GGA-PBEsol gives ZrO2 (space group Pca21) (polar orthorhombic structure, axes b < c < a, in tension along [100], other stresses relaxed) (remark: not checked against measurements; the functionals may not fail in the same way) an engineering tensile strain at peak stress of 5.6 %.
GGA-PBEsol gives zirconium mononitride (space group Fm$\bar{3}$m) (in tension along [221], other stresses relaxed) (remark: not checked against measurements) an engineering tensile strain at peak stress of 32.5 %.
GGA-PBEsol gives indium(III) arsenide (space group F$\bar{4}$3m) (in tension along [211], other stresses relaxed) (remark: not checked against measurements) an engineering tensile strain at peak stress of 21.3 %.
RPBE gives niobium(IV) carbide (space group Fm$\bar{3}$m) (in tension along [110], other stresses relaxed) (remark: not checked against measurements; in r2SCAN an instability sets in before the peak) an engineering tensile strain at peak stress of 37.5 %.
RPBE gives trinickel aluminide (space group Pm$\bar{3}$m) (L12 structure, in tension along [111], other stresses relaxed) (remark: not checked against measurements; in PBEsol an instability sets in before the peak) an engineering tensile strain at peak stress of 25 %.
GGA-PBEsol gives germanium(IV) nitride (space group P6$_{3}$/m) (β-Si3N4-type structure, in tension along [0001], other stresses relaxed) (remark: not checked against measurements) an engineering tensile strain at peak stress of 20 %.
GGA-PBEsol predicts that equiatomic cobalt-iron (space group Pm$\bar{3}$m) (in tension along [110], other stresses relaxed) (remark: not checked against measurements; in PBEsol an instability sets in before the peak) has an engineering tensile strain at peak stress of 25 %.
optB88-vdW predicts that elemental phosphorus (space group Cmce) (black-phosphorus-type structure, axes a < c < b, in tension along [010], other stresses relaxed) (remark: not checked against measurements; in r2SCAN+rVV10 an instability sets in before the peak) has an engineering tensile strain at peak stress of 11.2 %.
RPBE predicts that zirconium trialuminide (space group I4/mmm) (D023 structure, in tension along [110], other stresses relaxed) (remark: not checked against measurements) has an engineering tensile strain at peak stress of 17.5 %.